Simulation summary

We ran optB88-vdW//rev-vdW-DF2 on the reaction SiH3Cl* → SiH3* + Cl* on Ni-terminated δ-Ni2Si(100) (axes b < a < c) precovered with 5.7 Cl per nm² (surface cell area 1.05 nm²) (remark: not checked against measurements; the layer rearranges into a higher form than its reference, and a lower one may exist) and found that its Δ_rE for separately adsorbed species is -0.08 eV.

We ran PBEsol ΔSCF on r²SCAN geometries on the Cl-Ga pair (ClO–GaAl) in α-Al2O3 (No. 167) (charge +1, atom: Cl with 3 Al at 2.13 to 2.25 Å, 1 Ga at 2.30 Å and 7 O at 2.68 to 2.75 Å, part of the defect) (remark: such values missed their lab check, which had only other elements) and found that its Cl 2p core-level binding energy shift relative to substitutional Cl on the O site in charge state +1 is -0.11 eV.

When In2O3 (Ia-3) doped on O sites at an atomic ratio Br/(Br + O) = 4.17% (1.9×10²¹ cm⁻³) (periodically repeated neutral dopants, lattice constants fixed at the undoped r2SCAN values, no SOC) is calculated with LAK on r²SCAN geometries (remark: not checked against measurements), the calculated mean energy of the in-gap impurity band above the valence band maximum is 0.10 eV, the calculated lower edge of the in-gap impurity band relative to the VBM is 0.03 eV, the calculated E_top − E_VBM for the impurity band in the gap is 0.14 eV, the in-gap impurity band filling is 100 %, the projection of the in-gap impurity band onto the Br atom is 11 % and the fraction of the in-gap impurity band localized on the nearest neighbors of Br is 2 %.

We ran PBEsol on P21/c-phase HfO2 with 6.25% of the cation sites taken by La and 3.12% of the anion sites taken by H (unstressed, disorder represented by a single Hf30La2O62H2 quasirandom cell) (remark: not checked against measurements) and found that its average ion-clamped dielectric constant ε_∞ is 4.98.

When an adsorbed 4-atom Au cluster on hydroxylated monoclinic-phase HfO2(-111) carrying 2.3 terminal and 2.3 bridging OH per nm² (minimum-energy configuration found, non-reacted with the surface) is calculated with r²SCAN+rVV10 (remark: this method missed its lab check), the per-atom dissociation energy of the supported cluster into isolated adatoms is 1.42 eV, the adatom detachment energy (one atom, final state an isolated adatom) is 2.50 eV, the E_f/atom, referenced to the bulk metal is 1.11 eV, the per-atom atomisation energy of the adsorbed cluster into gas-phase atoms, leaving the clean slab is 2.70 eV and the reaction energy for dissociation into adsorbed fragments of 2 and 2 atoms is 0.70 eV.

We ran rev-vdW-DF2 on SiH3 adsorbed on Si-terminated IrSi(011) (axes b < a < c) precovered with 8.9 Cl per nm² (1.57 nm² cell) and found that its shortest adsorbate-to-substrate Si–Ir bond distance is 2.37 Å, its shortest adsorbate-to-substrate H–Ir bond distance is 1.67 Å and its d_max(Si-H) within the adsorbate is 1.90 Å.

When a Cr-on-In substitution (CrIn) in ordered In0.25Al0.75As (No. 215) (ordered alloy) is calculated with HSE06 (remark: less sure for a partly filled d or f shell; this method missed its lab check), the (+/0) donor level above the valence band is 0.21 eV, the donor ionization energy (+/0) is 1.94 eV, the acceptor ionization energy (0/-) is 0.94 eV and the (0/-) acceptor level below the conduction band is 1.21 eV.

We ran rev-vdW-DF2 on solid Cr(C9H10O)(CO)3 (C9H10O has SMILES CC1COc2ccccc21) (molecular crystal, space group C2/c, Z = 8 in the primitive cell) (remark: this method missed its lab check on differences between like compounds; this functional's sublimation energies depend on the pseudopotentials) and found that its static-lattice sublimation energy is 112.6 kJ/mol, its estimated sublimation enthalpy ΔH_sub at 298 K (static ΔE_sub − 2RT) is 107.6 kJ/mol, its energy cost of breaking up the lattice into free molecules without geometry relaxation is 115.5 kJ/mol and its ΔE_intra (crystal conformation → relaxed gas-phase conformation) is -2.9 kJ/mol.

When one HF molecule in borosilicate glass with four B to 15 Si (modelled as Si30B8O72) (at one cell's lowest site, centred 2.69 Å from the nearest atom of the undisturbed glass, closest contact H to O 1.75 Å) is calculated with r²SCAN+rVV10 (remark: not checked against measurements; the glass is a bond-switching model), the insertion energy (from the gas phase, negative when bound) is -0.54 eV and the vibrational zero-point contribution to the solution energy E_sol is 0.07 eV.

We ran r2SCAN on the Cu_Mo-C_i pair in Mo (No. 229) (108-atom host supercell) (remark: not checked against measurements; the interaction reaches far, so further shells and periodic images may matter) and found that its E_b of the most stable configuration found (E_b > 0 for attraction) is 0.811 eV.

We ran HSE06-D3(BJ)//r²SCAN+rVV10 on the etch step (*Si)2(*SiH)SiBr + HBr(g) → (*Si)(*SiH)SiBr2 + *SiH (HBr breaking the Si-Si back bond) on Si(100)-2×1 with the dangling bond of every dimer atom saturated by one H (1.18 nm² surface cell) (remark: not checked against measurements) and found that its reactant adsorption energy (negative if bound) is -0.25 eV and its product energy minus the sum of the isolated reactant energies is -0.07 eV.

We ran r2SCAN on (Mg, Zr)-codoped w-Al0.75Sc0.25N with Mg on 8.33% and Zr on 8.33% of cation sites (no applied stress, one quasirandom Al28Sc12Zr4Mg4N48 supercell, single-domain homogeneous reversal by way of the h-BN-type structure) (remark: the same calculation in r2SCAN+rVV10 missed its lab check; real films switch at far lower fields) and found that its homogeneous-switching coercive field from the path's steepest slope, forward is 10.3 MV/cm and its intrinsic E_c from the steepest slope of the path (backward) is 9.3 MV/cm.

We ran DD-RSH-CAM on a Fe-on-Ga substitution (FeGa) in luzonite Ga0.75Al0.25As (ordered alloy) (remark: less sure for a partly filled d or f shell; this method missed its lab check) and found that its acceptor ionization energy (0/-) is 0.49 eV and its (0/-) acceptor level below the conduction band is 1.40 eV.

We ran r²SCAN+rVV10 on the etch step (*Ge)(*Si)SiCl2 + Cl(g) → (*Ge)SiCl3 + *Si• (Cl• breaking the Si-Si back bond; once the site has reacted with 1 Cl2) on Si0.5Ge0.5(100) (2×1) reconstruction with one Cl on each atom of the dimers (1.22 nm² surface cell) (remark: not checked against measurements; includes the strain of a crowded layer; one random arrangement of the alloy; without the halogen atom's spin-orbit coupling) and found that its adsorption energy before reaction (negative if bound) is -0.35 eV.

When CF2 adsorbed on AlN(10-10), with one OH on each top Al and one H on each top N (coverage 1.08 per nm², reacted: CHOF2 (with OH from the surface, on Al)) is calculated with ωB97M-V//r²SCAN+rVV10 (remark: not checked against measurements; the surface is metastable, as it has a lower form; other products may be lower), the reactive adsorption energy from the gas (negative if exothermic) is -1.25 eV.

We ran HSE06 on r²SCAN geometries on an In atom (bonded to 6 O; 3.94 Å from the defect) at interstitial H (charge +1; as a hydroxyl; nearest metals In at 2.7 Å, In at 2.7 Å, In at 2.7 Å, In at 3.2 Å and In at 3.8 Å) in glassy In2O3 (remark: such values missed their lab check, which had only other elements; a learned potential made the glass; the structure isn't a minimum in HSE06) and found that its ¹¹⁵In quadrupolar coupling constant C_Q is 195 MHz.